Computed values

- EtSH adsorbed on bare monoclinic WO3(001), molecular adsorbate, areal density 0.92 nm⁻²: r2SCAN+rVV10 deformation energy of the surface 0.19 eV, deformation energy of the adsorbate 0.01 eV, interaction energy of the deformed adsorbate and surface -1.34 eV, nonlocal dispersion term of the adsorption energy -0.34 eV
- SiF<sub>2</sub>/β-Si<sub>3</sub>N<sub>4</sub>(0001) with 6.0 NH<sub>2</sub> and 6.0 NH per nm², molecular adsorbate, areal density 0.67 nm⁻²: r2SCAN+rVV10 (remark: at best metastable, as a reacted form is lower in r2SCAN+rVV10) deformation energy of the surface 0.38 eV, deformation energy of the adsorbate 0.08 eV, interaction energy of the deformed adsorbate and surface -1.76 eV, nonlocal dispersion term of the adsorption energy -0.18 eV, zero-point energy change on adsorption 0.04 eV, highest harmonic wavenumber of the adsorbate 766 cm-1
- adsorbed TiCl<sub>4</sub> on an unsupported MoSe<sub>2</sub> monolayer, molecular adsorbate, areal density 0.66 nm⁻²: r2SCAN+rVV10 deformation energy of the surface 0.00 eV, deformation energy of the adsorbate 0.00 eV, interaction energy of the deformed adsorbate and surface -0.42 eV, nonlocal dispersion term of the adsorption energy -0.32 eV, zero-point energy change on adsorption 0.01 eV, highest harmonic wavenumber of the adsorbate 499 cm-1
- TaF5 adsorbed on bare α-Al2O3(0001), coverage 0.73 per nm², intact: r2SCAN+rVV10 deformation energy of the surface 2.66 eV, deformation energy of the adsorbate 5.51 eV, interaction energy of the deformed adsorbate and surface -12.79 eV, nonlocal dispersion term of the adsorption energy -0.47 eV, zero-point energy change on adsorption 0.07 eV, highest harmonic wavenumber of the adsorbate 692 cm-1
- CH<sub>4</sub> on the siloxane-terminated α-quartz SiO<sub>2</sub>(0001) surface, molecular adsorbate, areal density 0.70 nm⁻²: r2SCAN+rVV10 deformation energy of the surface 0.00 eV, deformation energy of the adsorbate 0.00 eV, interaction energy of the deformed adsorbate and surface -0.12 eV, nonlocal dispersion term of the adsorption energy -0.08 eV, zero-point energy change on adsorption 0.02 eV, highest harmonic wavenumber of the adsorbate 3154 cm-1
- GaMe3 adsorbed on amorphous Si2N2O with 1.7 NH2, 3.4 OH and 3.4 NH per nm², molecular adsorbate, areal density 0.85 nm⁻²: r2SCAN+rVV10 (remark: one small patch, and a learned potential made the glass; the surface is metastable, as it has a lower form) deformation energy of the surface 0.20 eV, deformation energy of the adsorbate 0.17 eV, interaction energy of the deformed adsorbate and surface -1.37 eV, nonlocal dispersion term of the adsorption energy -0.37 eV
- Hf(MeCp)2Me(OMe) adsorbed on hydroxylated anatase TiO2(001), with 4.7 terminal OH per nm², coverage 0.39 per nm², intact: r2SCAN+rVV10 (remark: the real surface's reconstruction is left out) deformation energy of the surface 0.32 eV, deformation energy of the adsorbate 0.13 eV, interaction energy of the deformed adsorbate and surface -1.66 eV, nonlocal dispersion term of the adsorption energy -0.58 eV
- CO adsorbed on Si0.5Ge0.5(100)-(2×1), with one H on each dimer atom, coverage 0.82 per nm², intact: r2SCAN+rVV10 (remark: one random arrangement of the alloy; at best metastable, as a reacted form is lower in r2SCAN+rVV10) deformation energy of the surface 0.00 eV, deformation energy of the adsorbate 0.00 eV, interaction energy of the deformed adsorbate and surface -0.16 eV, nonlocal dispersion term of the adsorption energy -0.11 eV, zero-point energy change on adsorption 0.02 eV, highest harmonic wavenumber of the adsorbate 2180 cm-1
- Ge(100)-(2×1) with one OH and one H on each dimer (OH all on the same side of the row) and adsorbed PH<sub>3</sub>, molecular adsorbate, areal density 0.78 nm⁻²: r2SCAN+rVV10 deformation energy of the surface 0.03 eV, deformation energy of the adsorbate 0.01 eV, interaction energy of the deformed adsorbate and surface -0.38 eV, nonlocal dispersion term of the adsorption energy -0.12 eV, zero-point energy change on adsorption 0.05 eV, highest harmonic wavenumber of the adsorbate 2449 cm-1
- acetic acid adsorbed on Si(100)-(2×1), with one H on each dimer atom, coverage 0.85 per nm², intact: r2SCAN+rVV10 (remark: at best metastable, as a reacted form is lower in r2SCAN+rVV10) deformation energy of the surface 0.01 eV, deformation energy of the adsorbate 0.01 eV, interaction energy of the deformed adsorbate and surface -0.38 eV, nonlocal dispersion term of the adsorption energy -0.21 eV
- EtOH adsorbed on hydroxylated monoclinic ZrO2(-111), with 4.5 bridging OH per nm², molecular adsorbate, areal density 0.75 nm⁻²: r2SCAN+rVV10 (remark: a bond of the surface opens) deformation energy of the surface 0.71 eV, deformation energy of the adsorbate 0.19 eV, interaction energy of the deformed adsorbate and surface -2.28 eV, nonlocal dispersion term of the adsorption energy -0.24 eV
- MoO2Cl2 adsorbed on amorphous InGaZnO4 with 6.9 OH per nm², coverage 0.86 per nm², intact: r2SCAN+rVV10 (remark: partly dissociated, with a bond stretched by over 18%; one small patch, and a learned potential made the glass; the surface is metastable, as it has a lower form; at best metastable, as a reacted form is lower in r2SCAN+rVV10; a bond of the surface opens) deformation energy of the surface 3.63 eV, deformation energy of the adsorbate 3.23 eV, interaction energy of the deformed adsorbate and surface -8.77 eV, nonlocal dispersion term of the adsorption energy -0.50 eV, zero-point energy change on adsorption 0.04 eV, highest harmonic wavenumber of the adsorbate 963 cm-1
- SiH<sub>4</sub> adsorbed on amorphous HfO<sub>2</sub> with 6.7 F per nm², molecular adsorbate, areal density 0.84 nm⁻²: r2SCAN+rVV10 (remark: one small patch, and a learned potential made the glass; the surface is metastable, as it has a lower form) deformation energy of the surface 0.02 eV, deformation energy of the adsorbate 0.01 eV, interaction energy of the deformed adsorbate and surface -0.51 eV, nonlocal dispersion term of the adsorption energy -0.23 eV, zero-point energy change on adsorption 0.05 eV, highest harmonic wavenumber of the adsorbate 2266 cm-1
- hexafluorobutadiene adsorbed on TiN(111), with a full layer of NH in the places of the next N, coverage 1.08 per nm², intact: r2SCAN+rVV10 (remark: an idealized termination) deformation energy of the surface 0.02 eV, deformation energy of the adsorbate 0.06 eV, interaction energy of the deformed adsorbate and surface -0.57 eV, nonlocal dispersion term of the adsorption energy -0.40 eV
- Cl2 adsorbed on Ru(0001), with a full layer of H in fcc hollows, coverage 0.99 per nm², intact: r2SCAN+rVV10 (remark: at best metastable, as a reacted form is lower in r2SCAN+rVV10) deformation energy of the surface 0.00 eV, deformation energy of the adsorbate 0.03 eV, interaction energy of the deformed adsorbate and surface -0.34 eV, nonlocal dispersion term of the adsorption energy -0.17 eV, zero-point energy change on adsorption 0.00 eV, highest harmonic wavenumber of the adsorbate 412 cm-1
- SiH<sub>2</sub>Cl<sub>2</sub> on fluorinated cubic bixbyite In<sub>2</sub>O<sub>3</sub>(111) with F_br at 3.4 nm⁻², molecular adsorbate, areal density 0.56 nm⁻²: r2SCAN+rVV10 (remark: partly dissociated, with a bond stretched by over 18%; at best metastable, as a reacted form is lower in r2SCAN+rVV10; a bond of the surface opens) deformation energy of the surface 1.89 eV, deformation energy of the adsorbate 2.85 eV, interaction energy of the deformed adsorbate and surface -6.24 eV, nonlocal dispersion term of the adsorption energy -0.39 eV, zero-point energy change on adsorption 0.04 eV, highest harmonic wavenumber of the adsorbate 2334 cm-1
- AlMe3 adsorbed on Mo(110), with half a layer of O in threefold hollows (2×1), molecular adsorbate, areal density 0.89 nm⁻²: r2SCAN+rVV10 (remark: at best metastable, as a reacted form is lower in r2SCAN+rVV10) deformation energy of the surface 0.52 eV, deformation energy of the adsorbate 1.43 eV, interaction energy of the deformed adsorbate and surface -3.45 eV, nonlocal dispersion term of the adsorption energy -0.51 eV
- HfI<sub>4</sub> on the bare iridium (111) surface, molecular adsorbate, areal density 0.98 nm⁻²: r2SCAN+rVV10 (remark: partly dissociated, with a bond stretched by over 18%; at best metastable, as a reacted form is lower in r2SCAN+rVV10) deformation energy of the surface 0.43 eV, deformation energy of the adsorbate 3.73 eV, interaction energy of the deformed adsorbate and surface -8.35 eV, nonlocal dispersion term of the adsorption energy -1.37 eV, zero-point energy change on adsorption 0.01 eV, highest harmonic wavenumber of the adsorbate 216 cm-1
- Si(NMe2)4 adsorbed on bare Cu(111), molecular adsorbate, areal density 1.14 nm⁻²: r2SCAN+rVV10 deformation energy of the surface 0.00 eV, deformation energy of the adsorbate 0.08 eV, interaction energy of the deformed adsorbate and surface -1.05 eV, nonlocal dispersion term of the adsorption energy -0.72 eV
- MeNH2 adsorbed on bare NiSi(010), in the setting Pnma, whose b is the shortest axis, molecular adsorbate, areal density 0.89 nm⁻²: r2SCAN+rVV10 (remark: the thin slab distorts; the surface is metastable, as it has a lower form) deformation energy of the surface 0.05 eV, deformation energy of the adsorbate 0.04 eV, interaction energy of the deformed adsorbate and surface -1.73 eV, nonlocal dispersion term of the adsorption energy -0.24 eV
- SiMe3(OEt) adsorbed on bare Co(0001), molecular adsorbate, areal density 0.68 nm⁻²: r2SCAN+rVV10 deformation energy of the surface 0.14 eV, deformation energy of the adsorbate 0.13 eV, interaction energy of the deformed adsorbate and surface -1.19 eV, nonlocal dispersion term of the adsorption energy -0.61 eV
- HfCl4 adsorbed on InP(100)-(2×2), ending in P dimers with one H each, coverage 0.72 per nm², intact: r2SCAN+rVV10 deformation energy of the surface 0.20 eV, deformation energy of the adsorbate 1.10 eV, interaction energy of the deformed adsorbate and surface -2.54 eV, nonlocal dispersion term of the adsorption energy -0.46 eV, zero-point energy change on adsorption 0.01 eV, highest harmonic wavenumber of the adsorbate 378 cm-1
- Ti(OiPr)4 adsorbed on a free monolayer of MoS2, molecular adsorbate, areal density 0.72 nm⁻²: r2SCAN+rVV10 deformation energy of the surface 0.00 eV, deformation energy of the adsorbate 0.06 eV, interaction energy of the deformed adsorbate and surface -1.03 eV, nonlocal dispersion term of the adsorption energy -0.79 eV